| formula | system | theory | remark | result |
|---|---|---|---|---|
| a 5-layer stack of H-MoTe2 in AbA CaC AbA CaC AbA stacking | sites lettered from the bottom, anions in capitals | rev-vdW-DF2 | not checked against measurements | VBM relative to the vacuum level above -5.022 eV; E_CBM − E_vac (top side) -4.197 eV |
| sapphire (aluminum oxide) | O_i–O_i center, charge +1, spin 1/2, about C1 symmetry, nucleus: O with 4 Al at 1.84 to 2.05 Å, 2.25 Å from the atom with the most spin | DFT-HSE06 | - | net p-electron spin within the atom's projector augmented-wave sphere 0.081 electrons |
| gas-phase reaction AlMe2(OtBu) → AlMe2(OH) + Me2C=CH2 | - | ωB97M-V//PBE0-D3(BJ) | not checked against measurements | enthalpy of activation, ΔH‡, at T = 298 K for one step 254.7 kJ/mol; single-step barrier height in Gibbs free energy at 298 K and 1 bar 252 kJ/mol; single-step barrier height in Gibbs free energy at 500 K and 1 bar 251 kJ/mol; single-step barrier height in Gibbs free energy at 700 K and 1 bar 249 kJ/mol |
| SnO2 (P42/mnm) with Ta on 2.08% of the Sn sites (5.7×10²⁰ cm⁻³) | periodic array of neutral dopants, at the undoped r2SCAN lattice, no spin-orbit coupling | TASK on r²SCAN geometries | not checked against measurements | ratio of free-electron concentration to dopant concentration 1 |
| O vacancy decorated with 2 H atoms near the amorphous Al2O3/amorphous In3GaZn2O8 interface | 2.6 Å from interface 1 on the amorphous In3GaZn2O8 side | DFT-r2SCAN | one site in one model; the defect moves or rebonds away from this site; a lower structure may be missing; the passivant doesn't stay bonded at the defect; an unsure charge correction; not checked against measurements | binding energy (positive if bound) relative to 2 separate atoms of interstitial H 5.3 Å into the amorphous In3GaZn2O8, Fermi level at the VBM of amorphous In3GaZn2O8 -2.13 eV; binding energy (positive if bound) relative to 2 separate atoms of interstitial H 5.3 Å into the amorphous In3GaZn2O8, Fermi level at mid-gap of amorphous In3GaZn2O8 -2.13 eV |
| low-density a-InGaZnO4 model with ρ = 5.24 g·cm⁻³ | Ga atom (with a share of the trapped electrons; neighbours O at 1.84, 1.86 and 2.02 Å; nearest metal In at 2.64 Å; 1.48 Å from the defect) at an O vacancy (charge 0; the missing O was bonded to 1 In, 1 Ga and 2 Zn; nearest metals Ga at 1.5 Å, In at 1.9 Å, Zn at 2.4 Å, Zn at 2.5 Å and Zn at 3.6 Å) | DFT-r2SCAN | such values missed their lab check; a learned potential made the glass | ⁷¹Ga C_Q 24.0 MHz; EFG asymmetry parameter η 0.46 |
| a-SiO2 with F at an areal density of 4.1 × 10¹⁴ cm⁻² | etch step (*O)SiF3 + HF(g) + NH3(g) → *OH + NH3(g) + SiF4(g) (HF breaking the last Si-O back bond, with NH3 as the proton's relay; once the site has reacted with 1 HF), at the silicon atom originally bound to fluorine at 1.56, 1.57 and 1.57 Å and to oxygen at 1.61 Å, with the 1.61 Å bond being cleaved, 1.45 nm² slab model | r²SCAN+rVV10 | one patch of a glass that a learned potential made; one site of one small amorphous model; the saddle covers only a later part of the step; the surface is metastable, as it has a lower form | Si-F distance at the transition state (a bond that the reaction forms) 1.59 Å; N-H distance at the transition state (a bond that the reaction forms) 1.02 Å; O-H distance at the transition state (a bond that the reaction forms) 1.37 Å; fluorine–hydrogen separation in the transition state for the bond that breaks 2.45 angstrom; nitrogen–hydrogen separation in the transition state for the bond that breaks 1.16 angstrom; silicon–oxygen separation in the transition state for the bond that breaks 2.37 angstrom |
| wurtzite Al0.67Sc0.33N with Ti on 6.25% of the cation sites and compensating vacancies on 2.08% of the cation sites | stress-free, one quasi-random Al28Sc16Ti3N48 cell, lowest unconstrained path found for polarization reversal in 48 formula units | HSE06 on r²SCAN+rVV10 geometries | - | calculated energy gap (at the transition state) 2.38 eV |